Simulation summary

Crystal; Case; Theory; Remark; Result
half-monolayer (2×1) phase of O in triply coordinated sites on Mo(110); In atom (bonded to 3 C, and to O of the surface) of intact adsorbed InMe3, surface coverage 0.89 nm⁻²; RPBE ΔSCF on r2SCAN+rVV10 geometries; "its lab check passed, but had no case like this; its calibration, in a metal, may not carry over; at best metastable, as a reacted form is lower"; In 3d5/2 XPS peak position on a Fermi-referenced binding-energy scale calibrated with one measured line 443.59 eV
bare amorphous InGaZnO4; "surface In atom (bonded to 3 O, and to C of the adsorbate; 0.6 Å below the adsorbate-free surface's top heavy atom) beside reacted AlMe3 (split into C2H6Al (on O and Zn) and CH3 (on In)), coverage 0.86 per nm²"; r2SCAN ΔSCF on r2SCAN+rVV10 geometries; "its lab check passed, but had no case like this; one small patch, and a learned potential made the glass; its calibration, in a metal, may not carry over; other products may be lower"; binding energy E_b of the indium 3d5/2 level with respect to the vacuum level of the surface without adsorbates (calibrated to one measured line) 450.07 eV
C-type (bixbyite) In2O3(111) without adsorbates; "surface In atom (bonded to 5 O, and to N of the adsorbate; 0.7 Å below the adsorbate-free surface's top heavy atom; one of 2 alike) beside the adsorbed product of the step SiMe3(NMe2) → SiMe3* + NMe2*, surface coverage 0.56 nm⁻²"; PBEsol ΔSCF on r2SCAN+rVV10 geometries; "its lab check passed, but had no case like this; its calibration, in a metal, may not carry over; the product may have lower forms"; binding energy E_b of the indium 3d5/2 level with respect to the vacuum level of the surface without adsorbates (calibrated to one measured line) 449.03 eV
am-SiO2 with a surface OH concentration of 4.1 per nm²; "In atom (in CH3In; bonded to C, and to 2 O of the surface) of the adsorbed product of the step O-H* + O-InMe2* → (O)2InMe* + CH4 (earlier: InMe3 binds at O-H and loses Me as CH4), surface coverage 0.69 nm⁻²"; PBEsol ΔSCF on r2SCAN+rVV10 geometries; "its lab check passed, but had no case like this; one small patch, and a learned potential made the glass; the surface is metastable, as it has a lower form; its calibration, in a metal, may not carry over; the product may have lower forms"; binding energy E_b of the indium 3d5/2 level with respect to the vacuum level of the surface without adsorbates (calibrated to one measured line) 451.68 eV
bare (110) face of InP; "surface In atom (bonded to 2 P, and to 2 O of the adsorbate; 0.2 Å below the adsorbate-free surface's top heavy atom) beside reacted O3 (split into 3 × O (on In and P)), surface coverage 0.68 nm⁻²"; r2SCAN ΔSCF on r2SCAN+rVV10 geometries; "its lab check passed, but had no case like this; its calibration, in a metal, may not carry over; other products may be lower"; binding energy E_b of the indium 3d5/2 level with respect to the vacuum level of the surface without adsorbates (calibrated to one measured line) 449.61 eV
surface-hydroxylated (0001) α-Al2O3 (areal density of bridging OH = 15.3 nm⁻²); In atom (bonded to 3 C, and to O of the surface) of intact adsorbed InEt3, surface coverage 0.73 nm⁻²; r2SCAN ΔSCF on r2SCAN+rVV10 geometries; "its lab check passed, but had no case like this; its calibration, in a metal, may not carry over"; binding energy E_b of the indium 3d5/2 level with respect to the vacuum level of the surface without adsorbates (calibrated to one measured line) 448.19 eV
bare CoSi2(111), ending in a Si-Co-Si trilayer; In atom (bonded to 3 Cl, and to Co and Si of the surface) of intact adsorbed InCl3, coverage 0.91 per nm²; RPBE ΔSCF on r2SCAN+rVV10 geometries; "its lab check passed, but had no case like this; its calibration, in a metal, may not carry over; at best metastable, as a reacted form is lower"; In 3d5/2 XPS peak position on a Fermi-referenced binding-energy scale calibrated with one measured line 444.62 eV